We ran r²SCAN on NiPtCuGa (No. 47) and found that its ħω_max is 32 meV.